Computed values

Task: estimate the MACE-MPA-0 (machine-learned potential) result for rhombohedral Ta₇Cr₆ (space group R3̄m).
Answer: lowest optical phonon at the zone centre (negative if imaginary) 44.96 cm⁻¹

Q: What does DFT (r2SCAN) give for a Sc_Au center in L12 AuCu₃ (space group Pm3̄m) (substitution level 1/8)?
A: The density of states within about 0.4 eV of the Fermi level is 0.301 states/eV per atom.

Q: What does r2SCAN+D3(BJ) give for a 2D sheet of monoclinic MoReS₃Se (space group Cm) (layer count 3)?
A: The cleavage energy is 0.50 J/m2.

Q: What does HISS give for a (100)-cut slab of Na₄InBr₅ (approx. thickness: 14 Å, orientation: {310} (parent cubic basis), substitution: Li for outermost Na)?
A: The calculated band gap is 3.17 eV.

Q: What does DFT (PBEsol) give for Sr3CaO4 (space group Pm-3m)?
A: The Poisson's ratio (Hill average) is 0.234, the longitudinal speed of sound in a polycrystal is 6.225 km/s, the transverse speed of sound in a polycrystal is 3.670 km/s and the elastic Debye temperature is 478.8 K.

Q: What does DFT (PBEsol) give for a Baᵢ⁰ center in cubic BaPtGa (space group P2₁3) (24 atoms per supercell)?
A: The largest shift of a host atom is 1.655 Å.

Task: estimate the DFT (PBEsol) result for a La_Sc center (8-fold site) in rhombohedral Sc₄IrPt₂Zn (space group R3̄m) (substitution level 1/16).
Answer: substitution energy 1.26 eV

Task: estimate the hybrid DFT (HSE06) result for a Va_Sc⁰ center (5-fold site) in tetragonal Sc₅Se₄ (space group I4/m) (27-atom cell, Sc-rich growth conditions) (remark: doubtful: it includes the strain energy of another functional's geometry).
Answer: formation energy 0.51 eV

Task: estimate the PET-MAD-S 1.6 (machine-learned potential) result for a Sn_Te center in chalcopyrite CuAlTe₂ (substitution level 1/16).
Answer: substitution energy 2.28 eV

Q: What does DFT (r2SCAN) give for Cd4HgTe5 (space group I-4m2)?
A: The formation energy is -0.49 eV/atom.

Q: What does DFT (r2SCAN) give for Sc substituting for Zr in ZrCuGe (space group Pnma) (1 in 8)?
A: The substitution energy is -0.08 eV.

Task: estimate the DFT (r2SCAN) result for Lu substituting for Pd (site 1 of 2) in TiAl3-type Pd3In (space group I4/mmm) (1 in 24).
Answer: density of states within about 0.4 eV of the Fermi level 0.367 states/eV per atom

Q: What does hybrid DFT (HSE06) give for a Ga_In center (site 2 of 4) in tetragonal In₇P₅As₂ (space group I4̄m2) (substitution level 1/14)?
A: The calculated widest gap near the Fermi level is 1.088 eV and the calculated gap between filled and empty levels is 1.088 eV.

Q: What does DFT (r2SCAN) give for a S_O center (site 3 of 3) in monoclinic NaPb₂O₆I (space group P2₁/c) (substitution level 1/24)?
A: The substitution energy is 2.52 eV.

Q: What does DFT (PBEsol) give for rhombohedral Nb₂Co₃Zn₂ (space group R3̄m)?
A: The lowest optical phonon at the zone centre (negative if imaginary) is 107.2 cm⁻¹.

Task: estimate the DFT (r2SCAN) result for a Cd_In center in tetragonal Sc₃In₂Al (space group P4/mmm) (substitution level 1/8).
Answer: substitution energy 0.39 eV